[optB88-vdW] trigonal Ge3Si (P3m1), Ge-site Al (site 6 of 9), 1 in every 27 substituted (remark: doubtful: it includes the strain energy of another functional's geometry): substitution energy = 0.11 eV
[r²SCAN] rhombohedral Al2NP (R-3m), P-site Se, 1 in every 7 substituted: substitution energy = 0.28 eV
[PBE+D3(BJ)] cubic BaHg (Pm-3m), Hg-site Cd, 1 in every 16 substituted: substitution energy = 0.52 eV
[GGA-PBE] w-BN (P63mc), N-site C, 1 in every 18 substituted: substitution energy = 4.24 eV
[SevenNet-0 (machine-learned potential)] pyrochlore Pb2Ta2O7 (Fd-3m), O-site F (4-fold site), 1 in every 28 substituted: substitution energy = -1.38 eV
[PET-OMat-S (machine-learned potential)] Ti5Nb (P6/mmm), Zr substituting for Ti (14-fold site), 1 in 30: substitution energy = 0.22 eV
[PBE+D3(BJ)] NbMo3S8 (Pmm2), In substituting for Mo (site 1 of 3), 1 in 6: substitution energy = 5.20 eV
[LDA] monoclinic As2Te3 (C2/m), Te-site S (site 2 of 3), 1 in every 18 substituted (remark: doubtful): substitution energy = -0.32 eV
[r²SCAN] orthorhombic BaSrTi2O6 (Amm2), Ti-site Ni, 1 in every 8 substituted: substitution energy = 8.58 eV
[GGA-PBEsol] rhombohedral HfWCGe (R3m), C-site O, 1 in every 7 substituted: substitution energy = -1.01 eV
[GGA-PBEsol] CuAu-ordered CuInS2 (P-4m2), Cu-site Ni, 1 in every 8 substituted: substitution energy = 0.59 eV
[GGA-PBEsol] MoSi2-type Cr2Al, Al-site Pb, 1 in every 9 substituted (remark: doubtful: it includes the strain energy of another functional's geometry): substitution energy = 2.47 eV